tetragonal InAlP2 [P-4m2], Gd_{In} center
functional: DFT-HSE06
nearest-neighbor Gd-P distance (charge state 0): 2.67 Å
Gd dopant offset from the lattice site at q = 0: 0.02 Å

GaAl3P4 [P-43m], Gd on Al's site, an ordered alloy
functional: DFT-HSE06
nearest-neighbor Gd-P distance (charge state 0): 2.67 Å
Gd dopant offset from the lattice site at q = 0: 0.03 Å